Simulation summary

According to PET-OMAD-S (machine-learned potential), InAsSb2Se2Te4 (space group Imm2) (remark: doubtful: the cell and its end members may not have kept one structure) has an energy of mixing from InSbSeTe2 and AsSbSeTe2 in the Imm2 structure of 36.33 meV/atom.